Simulation summary

unsupported (001) nanosheet comprising 6 cationic layers of orthorhombic Pca21-HfO2, slab at -1.5% equibiaxial strain, polar axis along [001], coverage of 1 OH⁻ (positive face) and 1 H⁺ (negative face) per 25 Å²
functional: r2SCAN+rVV10
remark: not checked against measurements
effective coordination number in cation layer 1, counted from the positively polarized surface: 5.6
effective coordination number in cation layer 2, counted from the positively polarized surface: 6.8
effective coordination number in cation layer 3, counted from the positively polarized surface: 6.8
effective coordination number in cation layer 4, counted from the positively polarized surface: 6.8
effective coordination number in cation layer 5, counted from the positively polarized surface: 6.7
effective coordination number in cation layer 6, counted from the positively polarized surface: 5.8

gaseous GaCl2(NHtBu)⁺, doublet, cation of: (tert-butylamido)dichlorogallium
functional: ωB97X-D3(BJ)
remark: the ion is at best metastable
central atom–ligand distance d(Ga–Cl): 2.078 Å
R_Ga–N: 1.957 Å
angle subtended at Ga by two Cl atoms: 135 deg
narrowest Cl–Ga–N angle: 112 deg
largest ∠Cl–Ga–N: 113 deg

CoSi2 growth by thermal ALD from cobalt N,N'-dimethylacetamidinate, Co(Me-amd)2, and then SiH3CH3 on silicon-terminated CoSi2(111), doses: 10 Pa for 2 s then 100 Pa for 10 s, with 5 s purges, Me-amd: N,N'-dimethylacetamidinate
functional: a mean-field microkinetic model on r2SCAN+rVV10//rev-vdW-DF2 (worse than guessing on published processes)
remark: this model missed its lab check; growth from the precursor alone may be false; the precursor already loosens a ligand as it lands; the model has no sink for the precursor's carbon, so any that stays limits growth; the precursor may be bound too weakly, as this method favours another spin; unlimited, CVD-like growth from an endless supply of gas, off the film's composition, with solid C favoured
net growth per cycle (GPC) of Co at 200 °C: 2.1 atoms/nm²
net growth per cycle (GPC) of Si at 200 °C: 0.011 atoms/nm²
net growth per cycle (GPC) of Co at 300 °C: 92 atoms/nm²
net growth per cycle (GPC) of Si at 300 °C: 0.86 atoms/nm²
net growth per cycle (GPC) of Co at 400 °C: 4000 atoms/nm²
net growth per cycle (GPC) of Si at 400 °C: 50 atoms/nm²

Cl-elimination step cyclo[CH(SiCl)CHCHCHCH]* → cyclo[CH(Si)CHCHCHCH]* + Cl* on a NiSi(111) slab with Ni/Si termination
functional: optB88-vdW//rev-vdW-DF2
remark: not checked against measurements
ΔrE for separately adsorbed species: -0.63 eV

hexagonal La2O3 in No. 164, N_O-N_O complex, most stable configuration of each charge state
functional: r²SCAN
remark: the pair may not be bound; not checked against measurements
lowest principal value of the force dipole tensor at defect charge q = -2, Fermi level at the top of the valence band (positive when it dilates the crystal): 1.7 eV
P2 (principal elastic dipole components ordered P1 ≤ P2 ≤ P3, positive = expansive), q = -2, EF = E_VBM: 10.4 eV
highest elastic dipole principal value for the defect with charge -2, Fermi level at the top of the valence band (expansion positive): 10.7 eV

WSi2 in No. 139, P_i defect
functional: r²SCAN
remark: a host atom left its site as it relaxed
Ω_rel (supercell size: 225 sites): 19.8 Å³
nearest defect atom–Si distance: 2.07 Å

TS2 (aqueous Al–Sb cleavage by OH⁻, Al(OH)2(H2O)-SbH2 cluster model of AlSb), 3 further explicit waters, etchant at 1 mol/L, hydrolysis; at this point: H transfer
functional: B3LYP-D4/C-PCM
Al(central)–Sb(leaving) bond length: 4.291 Å
imag. freq. (abs. value): 1292 cm^-1

polar orthorhombic (Pca21) ZrO2 with Ti on 6.25% of the cation sites, (001) film at -2% biaxial strain, one quasi-random Zr30Ti2O64 cell, single domain, axis 1 the long one and 3 along the polarization as counted from fluorite
functional: r²SCAN
remark: not checked against measurements
elastic tensor component C11: 412 GPa
elastic tensor component C22: 386 GPa
elastic tensor component C33: 401 GPa
elastic tensor component C23: 140 GPa
elastic tensor component C13: 119 GPa
elastic tensor component C12: 174 GPa